Within r2SCAN meta-GGA, Ge3Si in P-4m2 is found to have a phonon free energy F$_{ph}$(50 K) of 42 meV/atom, a phonon free energy F$_{ph}$(100 K) of 39 meV/atom, a phonon free energy F$_{ph}$(200 K) of 24 meV/atom, a phonon free energy F$_{ph}$(298 K) of 0.0 meV/atom, a phonon free energy F$_{ph}$(600 K) of -115 meV/atom and a phonon free energy F$_{ph}$(1000 K) of -327 meV/atom.
Within r2SCAN meta-GGA, B$_2$Ba$_2$CuO$_6$ in C2/m is found to have a phonon free energy F$_{ph}$(50 K) of 83 meV/atom, a phonon free energy F$_{ph}$(100 K) of 81 meV/atom, a phonon free energy F$_{ph}$(200 K) of 69 meV/atom, a phonon free energy F$_{ph}$(298 K) of 51 meV/atom, a phonon free energy F$_{ph}$(600 K) of -38 meV/atom and a phonon free energy F$_{ph}$(1000 K) of -208 meV/atom.
Within r²SCAN+rVV10, C$_4$H$_8$CuN$_2$O$_6$ in P2$_1$/c is found to have a phonon free energy F$_{ph}$(50 K) of 189 meV/atom, a phonon free energy F$_{ph}$(100 K) of 187 meV/atom, a phonon free energy F$_{ph}$(200 K) of 179 meV/atom, a phonon free energy F$_{ph}$(298 K) of 166 meV/atom, a phonon free energy F$_{ph}$(600 K) of 104 meV/atom and a phonon free energy F$_{ph}$(1000 K) of -19 meV/atom.
CdTe$_3$Zn$_2$ in Cc was studied in r²SCAN+rVV10, where its phonon free energy F$_{ph}$(50 K) equals 21 meV/atom, its phonon free energy F$_{ph}$(100 K) equals 14 meV/atom, its phonon free energy F$_{ph}$(200 K) equals -14 meV/atom, its phonon free energy F$_{ph}$(298 K) equals -53 meV/atom, its phonon free energy F$_{ph}$(600 K) equals -217 meV/atom and its phonon free energy F$_{ph}$(1000 K) equals -495 meV/atom.
Within r²SCAN+U, CuCoO3 in R-3 is found to have a phonon free energy F$_{ph}$(50 K) of 78 meV/atom, a phonon free energy F$_{ph}$(100 K) of 77 meV/atom, a phonon free energy F$_{ph}$(200 K) of 72 meV/atom, a phonon free energy F$_{ph}$(298 K) of 61 meV/atom, a phonon free energy F$_{ph}$(600 K) of -6 meV/atom and a phonon free energy F$_{ph}$(1000 K) of -151 meV/atom.
tellurite (O$_2$Te) was studied in r²SCAN+rVV10, where its phonon free energy F$_{ph}$(50 K) equals 61 meV/atom, its phonon free energy F$_{ph}$(100 K) equals 58 meV/atom, its phonon free energy F$_{ph}$(200 K) equals 46 meV/atom, its phonon free energy F$_{ph}$(298 K) equals 26 meV/atom, its phonon free energy F$_{ph}$(600 K) equals -72 meV/atom and its phonon free energy F$_{ph}$(1000 K) equals -258 meV/atom.
N$_4$Th$_3$ in R$\bar{3}$m was studied in r2SCAN meta-GGA, where its phonon free energy F$_{ph}$(50 K) equals 50 meV/atom, its phonon free energy F$_{ph}$(100 K) equals 47 meV/atom, its phonon free energy F$_{ph}$(200 K) equals 32 meV/atom, its phonon free energy F$_{ph}$(298 K) equals 9 meV/atom, its phonon free energy F$_{ph}$(600 K) equals -102 meV/atom and its phonon free energy F$_{ph}$(1000 K) equals -307 meV/atom.
AgO$_6$PtSr$_2$ in P2$_1$/c was studied in r2SCAN meta-GGA, where its phonon free energy F$_{ph}$(50 K) equals 51 meV/atom, its phonon free energy F$_{ph}$(100 K) equals 48 meV/atom, its phonon free energy F$_{ph}$(200 K) equals 35 meV/atom, its phonon free energy F$_{ph}$(298 K) equals 13 meV/atom, its phonon free energy F$_{ph}$(600 K) equals -93 meV/atom and its phonon free energy F$_{ph}$(1000 K) equals -290 meV/atom.
AlHO$_4$Si phase Egg was studied in r2SCAN meta-GGA, where its phonon free energy F$_{ph}$(50 K) equals 131 meV/atom, its phonon free energy F$_{ph}$(100 K) equals 130 meV/atom, its phonon free energy F$_{ph}$(200 K) equals 128 meV/atom, its phonon free energy F$_{ph}$(298 K) equals 121 meV/atom, its phonon free energy F$_{ph}$(600 K) equals 74 meV/atom and its phonon free energy F$_{ph}$(1000 K) equals -35 meV/atom.
Within r²SCAN+U, CoFe$_4$O$_8$Zn in F$\bar{4}$3m is found to have a phonon free energy F$_{ph}$(50 K) of 66 meV/atom, a phonon free energy F$_{ph}$(100 K) of 65 meV/atom, a phonon free energy F$_{ph}$(200 K) of 57 meV/atom, a phonon free energy F$_{ph}$(298 K) of 42 meV/atom, a phonon free energy F$_{ph}$(600 K) of -40 meV/atom and a phonon free energy F$_{ph}$(1000 K) of -204 meV/atom.
Within r2SCAN meta-GGA, Bi6SeO12 in R-3 is found to have a phonon free energy F$_{ph}$(50 K) of 51 meV/atom, a phonon free energy F$_{ph}$(100 K) of 48 meV/atom, a phonon free energy F$_{ph}$(200 K) of 33 meV/atom, a phonon free energy F$_{ph}$(298 K) of 9 meV/atom, a phonon free energy F$_{ph}$(600 K) of -101 meV/atom and a phonon free energy F$_{ph}$(1000 K) of -305 meV/atom.
MnO$_3$Y in P6$_3$cm was studied in r²SCAN+U, where its phonon free energy F$_{ph}$(50 K) equals 64 meV/atom, its phonon free energy F$_{ph}$(100 K) equals 63 meV/atom, its phonon free energy F$_{ph}$(200 K) equals 55 meV/atom, its phonon free energy F$_{ph}$(298 K) equals 40 meV/atom, its phonon free energy F$_{ph}$(600 K) equals -44 meV/atom and its phonon free energy F$_{ph}$(1000 K) equals -210 meV/atom.
Ag$_2$CaO$_{12}$V$_4$ in P4/nbm was studied in r2SCAN meta-GGA, where its phonon free energy F$_{ph}$(50 K) equals 68 meV/atom, its phonon free energy F$_{ph}$(100 K) equals 66 meV/atom, its phonon free energy F$_{ph}$(200 K) equals 54 meV/atom, its phonon free energy F$_{ph}$(298 K) equals 35 meV/atom, its phonon free energy F$_{ph}$(600 K) equals -60 meV/atom and its phonon free energy F$_{ph}$(1000 K) equals -240 meV/atom.
ordered W$_{0.25}$Mo$_{0.75}$Se$_{0.5}$S$_{1.5}$ in P$\bar{6}$m2 was studied in r²SCAN+rVV10, where its phonon free energy F$_{ph}$(50 K) equals 50 meV/atom, its phonon free energy F$_{ph}$(100 K) equals 48 meV/atom, its phonon free energy F$_{ph}$(200 K) equals 37 meV/atom, its phonon free energy F$_{ph}$(298 K) equals 18 meV/atom, its phonon free energy F$_{ph}$(600 K) equals -82 meV/atom and its phonon free energy F$_{ph}$(1000 K) equals -272 meV/atom.
Within r²SCAN+U, CoGaO$_6$Te in P4$_2$nm is found to have a phonon free energy F$_{ph}$(50 K) of 81 meV/atom, a phonon free energy F$_{ph}$(100 K) of 80 meV/atom, a phonon free energy F$_{ph}$(200 K) of 75 meV/atom, a phonon free energy F$_{ph}$(298 K) of 63 meV/atom, a phonon free energy F$_{ph}$(600 K) of -6 meV/atom and a phonon free energy F$_{ph}$(1000 K) of -152 meV/atom.
SrCa2P2 in P-3m1 was studied in r²SCAN+rVV10, where its phonon free energy F$_{ph}$(50 K) equals 33 meV/atom, its phonon free energy F$_{ph}$(100 K) equals 30 meV/atom, its phonon free energy F$_{ph}$(200 K) equals 12 meV/atom, its phonon free energy F$_{ph}$(298 K) equals -16 meV/atom, its phonon free energy F$_{ph}$(600 K) equals -145 meV/atom and its phonon free energy F$_{ph}$(1000 K) equals -376 meV/atom.
Within r²SCAN+U, BaCoO2 in P3121 is found to have a phonon free energy F$_{ph}$(50 K) of 45 meV/atom, a phonon free energy F$_{ph}$(100 K) of 42 meV/atom, a phonon free energy F$_{ph}$(200 K) of 26 meV/atom, a phonon free energy F$_{ph}$(298 K) of 1 meV/atom, a phonon free energy F$_{ph}$(600 K) of -116 meV/atom and a phonon free energy F$_{ph}$(1000 K) of -329 meV/atom.
Ba$_2$Cu$_2$F$_{12}$Ga in P$\bar{1}$ was studied in r2SCAN meta-GGA, where its phonon free energy F$_{ph}$(50 K) equals 47 meV/atom, its phonon free energy F$_{ph}$(100 K) equals 45 meV/atom, its phonon free energy F$_{ph}$(200 K) equals 31 meV/atom, its phonon free energy F$_{ph}$(298 K) equals 9 meV/atom, its phonon free energy F$_{ph}$(600 K) equals -100 meV/atom and its phonon free energy F$_{ph}$(1000 K) equals -303 meV/atom.
Within r²SCAN+U, Sr2FeO3 in Immm is found to have a phonon free energy F$_{ph}$(50 K) of 47 meV/atom, a phonon free energy F$_{ph}$(100 K) of 45 meV/atom, a phonon free energy F$_{ph}$(200 K) of 33 meV/atom, a phonon free energy F$_{ph}$(298 K) of 12 meV/atom, a phonon free energy F$_{ph}$(600 K) of -94 meV/atom and a phonon free energy F$_{ph}$(1000 K) of -292 meV/atom.
Cu$_3$LaO$_4$ in Pm$\bar{3}$n was studied in r2SCAN meta-GGA, where its phonon free energy F$_{ph}$(50 K) equals 48 meV/atom, its phonon free energy F$_{ph}$(100 K) equals 46 meV/atom, its phonon free energy F$_{ph}$(200 K) equals 34 meV/atom, its phonon free energy F$_{ph}$(298 K) equals 13 meV/atom, its phonon free energy F$_{ph}$(600 K) equals -92 meV/atom and its phonon free energy F$_{ph}$(1000 K) equals -289 meV/atom.
Within r²SCAN+U, O3-CrKO$_2$ is found to have a phonon free energy F$_{ph}$(50 K) of 64 meV/atom, a phonon free energy F$_{ph}$(100 K) of 63 meV/atom, a phonon free energy F$_{ph}$(200 K) of 55 meV/atom, a phonon free energy F$_{ph}$(298 K) of 40 meV/atom, a phonon free energy F$_{ph}$(600 K) of -43 meV/atom and a phonon free energy F$_{ph}$(1000 K) of -209 meV/atom.
AuCr$_2$Se$_4$ in Fd$\bar{3}$m was studied in r2SCAN meta-GGA, where its phonon free energy F$_{ph}$(50 K) equals 29 meV/atom, its phonon free energy F$_{ph}$(100 K) equals 24 meV/atom, its phonon free energy F$_{ph}$(200 K) equals 3 meV/atom, its phonon free energy F$_{ph}$(298 K) equals -29 meV/atom, its phonon free energy F$_{ph}$(600 K) equals -170 meV/atom and its phonon free energy F$_{ph}$(1000 K) equals -417 meV/atom.
Sb3O4F in P21/c was studied in r2SCAN meta-GGA, where its phonon free energy F$_{ph}$(50 K) equals 55 meV/atom, its phonon free energy F$_{ph}$(100 K) equals 51 meV/atom, its phonon free energy F$_{ph}$(200 K) equals 36 meV/atom, its phonon free energy F$_{ph}$(298 K) equals 13 meV/atom, its phonon free energy F$_{ph}$(600 K) equals -96 meV/atom and its phonon free energy F$_{ph}$(1000 K) equals -298 meV/atom.
D-type Er$_2$O$_7$Si$_2$ was studied in r2SCAN meta-GGA, where its phonon free energy F$_{ph}$(50 K) equals 83 meV/atom, its phonon free energy F$_{ph}$(100 K) equals 82 meV/atom, its phonon free energy F$_{ph}$(200 K) equals 73 meV/atom, its phonon free energy F$_{ph}$(298 K) equals 58 meV/atom, its phonon free energy F$_{ph}$(600 K) equals -20 meV/atom and its phonon free energy F$_{ph}$(1000 K) equals -176 meV/atom.
Within r²SCAN+rVV10, wurtzite InSb is found to have a phonon free energy F$_{ph}$(50 K) of 20 meV/atom, a phonon free energy F$_{ph}$(100 K) of 13 meV/atom, a phonon free energy F$_{ph}$(200 K) of -16 meV/atom, a phonon free energy F$_{ph}$(298 K) of -56 meV/atom, a phonon free energy F$_{ph}$(600 K) of -222 meV/atom and a phonon free energy F$_{ph}$(1000 K) of -503 meV/atom.
Bi$_2$MgNa$_2$Sr in Pmc2$_1$ was studied in r²SCAN+rVV10, where its phonon free energy F$_{ph}$(50 K) equals 20 meV/atom, its phonon free energy F$_{ph}$(100 K) equals 13 meV/atom, its phonon free energy F$_{ph}$(200 K) equals -15 meV/atom, its phonon free energy F$_{ph}$(298 K) equals -54 meV/atom, its phonon free energy F$_{ph}$(600 K) equals -220 meV/atom and its phonon free energy F$_{ph}$(1000 K) equals -499 meV/atom.
Li2CdSiS4 in Pmn21 was studied in r2SCAN meta-GGA, where its phonon free energy F$_{ph}$(50 K) equals 50 meV/atom, its phonon free energy F$_{ph}$(100 K) equals 47 meV/atom, its phonon free energy F$_{ph}$(200 K) equals 33 meV/atom, its phonon free energy F$_{ph}$(298 K) equals 11 meV/atom, its phonon free energy F$_{ph}$(600 K) equals -96 meV/atom and its phonon free energy F$_{ph}$(1000 K) equals -296 meV/atom.
C$_{12}$H$_{24}$CaCl$_2$N$_6$O$_7$ in C2 was studied in r²SCAN+rVV10, where its phonon free energy F$_{ph}$(50 K) equals 211 meV/atom, its phonon free energy F$_{ph}$(100 K) equals 210 meV/atom, its phonon free energy F$_{ph}$(200 K) equals 203 meV/atom, its phonon free energy F$_{ph}$(298 K) equals 192 meV/atom, its phonon free energy F$_{ph}$(600 K) equals 140 meV/atom and its phonon free energy F$_{ph}$(1000 K) equals 34 meV/atom.
Ag$_2$PdPt$_3$S$_8$ in P2/m was studied in r2SCAN meta-GGA, where its phonon free energy F$_{ph}$(50 K) equals 41 meV/atom, its phonon free energy F$_{ph}$(100 K) equals 37 meV/atom, its phonon free energy F$_{ph}$(200 K) equals 21 meV/atom, its phonon free energy F$_{ph}$(298 K) equals -4 meV/atom, its phonon free energy F$_{ph}$(600 K) equals -124 meV/atom and its phonon free energy F$_{ph}$(1000 K) equals -340 meV/atom.
CV$_3$Zr$_3$ in Fd$\bar{3}$m was studied in r2SCAN meta-GGA, where its phonon free energy F$_{ph}$(50 K) equals 39 meV/atom, its phonon free energy F$_{ph}$(100 K) equals 36 meV/atom, its phonon free energy F$_{ph}$(200 K) equals 20 meV/atom, its phonon free energy F$_{ph}$(298 K) equals -6 meV/atom, its phonon free energy F$_{ph}$(600 K) equals -126 meV/atom and its phonon free energy F$_{ph}$(1000 K) equals -345 meV/atom.
Within r²SCAN+U, AlCrMgO$_4$ spinel in Imma is found to have a phonon free energy F$_{ph}$(50 K) of 83 meV/atom, a phonon free energy F$_{ph}$(100 K) of 83 meV/atom, a phonon free energy F$_{ph}$(200 K) of 79 meV/atom, a phonon free energy F$_{ph}$(298 K) of 69 meV/atom, a phonon free energy F$_{ph}$(600 K) of 7 meV/atom and a phonon free energy F$_{ph}$(1000 K) of -130 meV/atom.
Within r2SCAN meta-GGA, half-Heusler AuSnY is found to have a phonon free energy F$_{ph}$(50 K) of 22 meV/atom, a phonon free energy F$_{ph}$(100 K) of 16 meV/atom, a phonon free energy F$_{ph}$(200 K) of -9 meV/atom, a phonon free energy F$_{ph}$(298 K) of -46 meV/atom, a phonon free energy F$_{ph}$(600 K) of -203 meV/atom and a phonon free energy F$_{ph}$(1000 K) of -471 meV/atom.